First-principles data

NbIr2Cu(100) surface [I4/mmm, tetragonal], film thickness 3.9 Å by vdW-DF3-opt1 => calculated band gap 0.00 eV
SrScCuTe3 [P2_1/m, monoclinic] by LDA => calculated lowest direct bandgap 0.182 eV
Cu2ZnSiSe4 [Pmn21], Fe substituting for Zn, 1 in 4 by HSE06 => calculated maximum gap around the Fermi energy 1.737 eV, calculated gap between the highest occupied and lowest unoccupied levels 1.737 eV, net spin magnetic moment per cell 4 μB, maximum local spin moment 3.569 μB; vs experiment: undoped Cu2ZnSiSe4 (wurtz-stannite, Pmn21): band gap 2.2 eV (300 K, indirect)
delta-FeAl3Si2 [Pbcn, orthorhombic], Os atom occupying a Fe lattice site (Os(Fe)), 1 of 4 replaced by HSE06 => electronic density of states near the Fermi level (within about 0.4 eV) 0.207 states/eV per atom
Y2ZnAl [Fm-3m, cubic], neutral vacancy on the Al sublattice (V(Al)), 32 atoms/cell by PBEsol => electronic density of states near the Fermi level (within about 0.4 eV) 0.774 states/eV per atom
Zr3PtPd2Al3 [P31m, trigonal], Cu atom occupying a Pd lattice site (Cu(Pd)), 1 of 6 replaced by r2SCAN => unit cell dimension a 6.751 Å, lattice constant c 4.010 Å, mean dopant–neighbour distance over the 9 closest atoms 2.740 Å, per-atom volume change ΔV/V0 -0.782 %
TaRhAl2(110) surface [P4/mmm, tetragonal], film thickness 12.4 Å by HSE06 (remark: doubtful: it includes the strain energy of another functional's geometry) => surface energy 2.20 J m⁻²
Pt2Al3, (11-20)-oriented slab, with a thickness of about 8 Å by HSE06 => calculated band gap 0.00 eV